Computed values

According to r2SCAN meta-GGA, trigonal Ag₇Mg₇Fe₃AlO₃F₂₇ (space group P3, no. 143) has a density of 4.84 g/cm³, an energy above competing phases of 33 meV/atom and a cohesive energy of 4.42 eV/atom.

According to r²SCAN+rVV10, monoclinic Fe₂SeS₂ (space group P2₁/c, no. 14) has a density of 4.76 g/cm³, an energy above competing phases of 86 meV/atom and a cohesive energy of 4.16 eV/atom.

According to r2SCAN meta-GGA, monoclinic BaZn₂AsP (space group P2₁/c, no. 14) has a density of 5.38 g/cm³ and a cohesive energy of 3.05 eV/atom.

At the r²SCAN+rVV10 level, trigonal ZnGaSe₂ (space group P3̄m1, no. 164) shows a density of 4.96 g/cm³, an energy above competing phases of 152 meV/atom and a cohesive energy of 3.13 eV/atom.

According to r2SCAN meta-GGA, MnTiNbN2 (space group P4/nmm) has a density of 6.89 g/cm³, an energy above competing phases of 80 meV/atom, a cohesive energy of 6.02 eV/atom and a states at Fermi level of 0.40 per eV per atom.

At the r²SCAN+rVV10 level, monoclinic Ni₂MoS₅ (space group P2₁/m, no. 11) shows a density of 4.75 g/cm³, an energy above competing phases of 87 meV/atom, a cohesive energy of 4.49 eV/atom and a states at Fermi level of 0.30 per eV per atom.

At the r²SCAN+rVV10 level, hexagonal ScIn₅S₄ (space group P6₃/mmc, no. 194) shows a density of 5.14 g/cm³, an energy above competing phases of 117 meV/atom, a cohesive energy of 3.77 eV/atom and a states at Fermi level of 0.19 per eV per atom.

At the r2SCAN meta-GGA level, cubic Mn₂VGe (space group Fm3̄m, no. 225) shows a density of 6.98 g/cm³, an energy above competing phases of 19 meV/atom, a cohesive energy of 4.00 eV/atom and a states at Fermi level of 0.25 per eV per atom.

At the r²SCAN+rVV10 level, tetragonal LiAgAl₂Te₄ (space group I4̄, no. 82) shows a density of 4.72 g/cm³, an energy above competing phases of -1 meV/atom and a cohesive energy of 3.40 eV/atom.

According to r2SCAN meta-GGA, Cs2NaAlBi2 (space group Ibam) has a density of 5.12 g/cm³, an energy above competing phases of -61 meV/atom and a cohesive energy of 2.30 eV/atom.

According to r²SCAN+U, monoclinic CuCd₂O₃ (space group C2/c, no. 15) has a density of 7.66 g/cm³.

At the r2SCAN meta-GGA level, rhombohedral Na₃VO₄·3H₂O (space group R3, no. 146) shows a density of 2.49 g/cm³, an energy above competing phases of -18 meV/atom and a cohesive energy of 4.13 eV/atom.

According to r²SCAN+rVV10, Ti2Se5 (space group P21/m) has a density of 5.28 g/cm³, an energy above competing phases of 8 meV/atom, a cohesive energy of 4.44 eV/atom and a states at Fermi level of 0.05 per eV per atom.

At the r²SCAN+rVV10 level, monoclinic TaSbO₅ (space group Cc, no. 9) (treated as non-magnetic) shows a density of 7.82 g/cm³ and a cohesive energy of 5.96 eV/atom.

At the r2SCAN meta-GGA level, AlHfVO6 (space group P21/c) shows a density of 6.65 g/cm³, an energy above competing phases of 29 meV/atom and a cohesive energy of 6.66 eV/atom.

At the r²SCAN+U level, triclinic ZnSc₂CrO₆ (space group P1, no. 1) shows a density of 4.57 g/cm³ and an energy above competing phases of 70 meV/atom.

At the r2SCAN meta-GGA level, Si3BN5 (space group P-3) shows a density of 2.99 g/cm³ and a cohesive energy of 6.14 eV/atom.

At the r2SCAN meta-GGA level, hexagonal Ru₃Pd (space group P6̄m2, no. 187) shows a density of 12.27 g/cm³, an energy above competing phases of 62 meV/atom, a cohesive energy of 5.69 eV/atom and a states at Fermi level of 0.69 per eV per atom.

At the r2SCAN meta-GGA level, ScHfSi (space group Pmc21) shows a density of 7.10 g/cm³, an energy above competing phases of 150 meV/atom, a cohesive energy of 5.62 eV/atom and a states at Fermi level of 0.77 per eV per atom.

According to r2SCAN meta-GGA, orthorhombic Zn₃PtO₅ (space group Pca2₁, no. 29) has a density of 7.62 g/cm³, an energy above competing phases of 126 meV/atom and a cohesive energy of 3.90 eV/atom.

According to r2SCAN meta-GGA, hexagonal TaV₄N₅ (space group P6̄m2, no. 187) has a density of 8.39 g/cm³, an energy above competing phases of 50 meV/atom, a cohesive energy of 6.35 eV/atom and a states at Fermi level of 0.09 per eV per atom.

At the r2SCAN meta-GGA level, trigonal Al₄GeC₂ (space group P3̄m1, no. 164) shows a density of 3.19 g/cm³, an energy above competing phases of 263 meV/atom, a cohesive energy of 4.67 eV/atom and a states at Fermi level of 0.15 per eV per atom.

According to r²SCAN+rVV10, monoclinic La₂FeTe₄ (space group P2₁, no. 4) has a density of 6.16 g/cm³, an energy above competing phases of 152 meV/atom and a cohesive energy of 4.60 eV/atom.

According to r2SCAN meta-GGA, triclinic ReSi₁₈N₃₀H₁₁ (space group P1, no. 1) has a density of 3.01 g/cm³, an energy above competing phases of 44 meV/atom and a cohesive energy of 5.31 eV/atom.